First-principles data

Calculations on a Mo-for-Al substitution in B2 rhodium aluminide (1 in 16) with SOGGA (remark: doubtful) yield a net spin moment of the cell of 2.007 μB.
Calculations on a neutral Y monovacancy (site 1 of 2) in Y<sub>2</sub>Sc<sub>3</sub>AlN<sub>6</sub> (C2, #5) (48-atom cell) with r2SCAN (remark: doubtful: the moment doesn't fit the electron count, so bands are partly filled on this k-mesh) yield a net spin moment of the cell of 1.596 μB and a largest spin moment on one atom of 0.494 μB.
With r2SCAN, we obtain for a neutral Cu interstitial in CsAgCl2 (P4/nmm) (32-atom cell) (remark: doubtful) a net spin moment of the cell of 0.498 μB and a largest spin moment on one atom of 0.028 μB.
With PBEsol, we obtain for a neutral As monovacancy (site 2 of 6) in InAl<sub>7</sub>As<sub>8</sub> (Pmm2, #25) (32-atom cell) (remark: doubtful) a net spin moment of the cell of 0.927 μB.
Calculations on a neutral Sb vacancy in CsLi2Sb (Pmmn) (32-atom cell) with AM05 (remark: doubtful: the moment doesn't fit the electron count, so bands are partly filled on this k-mesh) yield a net spin moment of the cell of 0.625 μB and a largest spin moment on one atom of 0.058 μB.
Calculations on Se substituting for Li in ferroelectric LiTaO3 (R3c) (1 in 8) with TASK yield a net spin moment of the cell of 0.999 μB and a largest spin moment on one atom of 0.514 μB.
Calculations on a Nb-for-Y substitution in fergusonite yttrium orthotantalate (C2/c, #15) (1 in 4) with r2SCAN yield a net spin moment of the cell of 2 μB.
Calculations on Ni substituting for Ag in AgInSe2 (R-3m) (1 in 7) with r2SCAN (remark: doubtful: the moment doesn't fit the electron count, so bands are partly filled on this k-mesh) yield a net spin moment of the cell of 2.011 μB and a largest spin moment on one atom of 1.402 μB.
Calculations on a neutral Zn vacancy (site 1 of 2) in MgZn6O7 (R3) (28-atom cell) with PBEsol (remark: doubtful: the moment doesn't fit the electron count, so bands are partly filled on this k-mesh) yield a net spin moment of the cell of 1.795 μB and a largest spin moment on one atom of 0.223 μB.
With r²SCAN+rVV10, we obtain for a Cr-for-Li substitution (site 1 of 2) in Föppl-structure dilithium peroxide (1 in 36) a net spin moment of the cell of 1 μB and a largest spin moment on one atom of 2.104 μB.
Calculations on Zr substituting for V in BaMgAg2V2O8 (P-3) (25% Zr) with r²SCAN+D3(BJ) yield a net spin moment of the cell of 1 μB and a largest spin moment on one atom of 0.303 μB.
Calculations on La substituting for Mo in MgMoN2 (P63/mmc) (1 in 8) with r²SCAN+rVV10 (remark: doubtful) yield a net spin moment of the cell of 0.920 μB.
With v2-sregTM, we obtain for a neutral Mn-on-vanadium antisite in K<sub>2</sub>BaMnV<sub>2</sub>O<sub>8</sub> (P-3m1, #164) (28-atom cell) a net spin moment of the cell of 12.01 μB and a largest spin moment on one atom of 4.421 μB.
With r2SCAN, we obtain for Bi substituting for Se in CdZn2SSe2 (I-4m2) (1 in 10) a net spin moment of the cell of 1 μB and a largest spin moment on one atom of 0.236 μB.
With r2SCAN, we obtain for Pd substituting for Ga (site 1 of 2) in CaGa4O7 (C2/c) (6.25% Pd) a net spin moment of the cell of 1 μB and a largest spin moment on one atom of 0.514 μB.
Calculations on a neutral Mg-on-Mn antisite in Mg<sub>3</sub>MnN<sub>3</sub> (P3, #143) (42-atom cell) with r2SCAN (remark: doubtful: the moment doesn't fit the electron count, so bands are partly filled on this k-mesh) yield a net spin moment of the cell of 2.334 μB and a largest spin moment on one atom of 2.002 μB.
With r2SCAN, we obtain for Pb substituting for Fe (site 2 of 2) in RbKFe2Se4 (C2) (1 in 8) a net spin moment of the cell of 4 μB and a largest spin moment on one atom of 3.483 μB.
With r2SCAN, we obtain for a F-for-O substitution in RbAgO<sub>2</sub> (Pmmm, #47) (1 in 16) a net spin moment of the cell of 1 μB and a largest spin moment on one atom of 0.192 μB.
Calculations on a Re-for-Mn substitution in WMn<sub>4</sub>Al (F-43m, #216) (1 in 16) with LDA (remark: doubtful) yield a net spin moment of the cell of 0.015 μB.
With AM05, we obtain for Mn substituting for Ag in RbKAg2Te2 (P-3m1) (1 in 8) (remark: doubtful: the moment doesn't fit the electron count, so bands are partly filled on this k-mesh) a net spin moment of the cell of 4.272 μB and a largest spin moment on one atom of 3.970 μB.
Calculations on an Ag-for-Hg substitution in HgGeF<sub>6</sub> (R-3, #148) (1 in 4) with r²SCAN+D3(BJ)-ATM yield a net spin moment of the cell of 1 μB and a largest spin moment on one atom of 0.636 μB.
With r2SCAN, we obtain for a neutral vacancy on the gallium sublattice in Al2GaInN4 (Amm2) (32-atom cell) a net spin moment of the cell of 3 μB and a largest spin moment on one atom of 0.592 μB.
With TASK, we obtain for Cd substituting for Si in hexagonal diamond Si (P63/mmc) (1 in 48) (remark: doubtful: the moment doesn't fit the electron count, so bands are partly filled on this k-mesh) a net spin moment of the cell of 1.302 μB and a largest spin moment on one atom of 0.087 μB.
With LAK, we obtain for a F-for-O substitution (5-fold site) in Ruddlesden–Popper Li<sub>2</sub>SrTa<sub>2</sub>O<sub>7</sub> (I4/mmm, #139) (1 in 14) (remark: doubtful) a net spin moment of the cell of 0.250 μB and a largest spin moment on one atom of 0.065 μB.
Calculations on a Ti-for-Al substitution in chalcopyrite silver aluminium diselenide (1 in 10) with r²SCAN+rVV10 yield a net spin moment of the cell of 1 μB and a largest spin moment on one atom of 0.872 μB.
With vdW-DF-cx, we obtain for a neutral Al monovacancy (site 5 of 8) in Al<sub>8</sub>PAs<sub>3</sub>Sb<sub>4</sub> (Pm, #6) (32-atom cell) (remark: doubtful) a net spin moment of the cell of 1.069 μB.
With WC, we obtain for an O-for-F substitution in potassium tetrafluoridobromate(III) (KBrF<sub>4</sub>) (I4/mcm, #140) (1 in 16) a net spin moment of the cell of 1 μB and a largest spin moment on one atom of 0.463 μB.
Calculations on a Hf-for-Mg substitution in B3 magnesium selenide (1 in 27) with PBEsol (remark: doubtful: the moment doesn't fit the electron count, so bands are partly filled on this k-mesh) yield a net spin moment of the cell of 1.75 μB and a largest spin moment on one atom of 0.696 μB.
With PBEsol, we obtain for Ti substituting for Al (site 2 of 2) in GaAl6P7 (R3) (1 in 12) a net spin moment of the cell of 0.997 μB and a largest spin moment on one atom of 0.705 μB.
With mBJ, we obtain for a neutral Ac monovacancy in actinium oxychloride (AcOCl) (P4/nmm, #129) (24-atom cell) a net spin moment of the cell of 3 μB and a largest spin moment on one atom of 0.633 μB.
Calculations on a neutral Br monovacancy (5-fold site) in Rb<sub>2</sub>ZrBr<sub>6</sub> (I4/m, #87) (36-atom cell) with PBEsol yield a net spin moment of the cell of 1 μB and a largest spin moment on one atom of 0.173 μB.
With r2SCAN, we obtain for a neutral Sc-on-Ag antisite in Rb<sub>2</sub>ScAgF<sub>6</sub> (R-3, #148) (40-atom cell) (remark: doubtful: the moment doesn't fit the electron count, so bands are partly filled on this k-mesh) a net spin moment of the cell of 1.407 μB and a largest spin moment on one atom of 0.650 μB.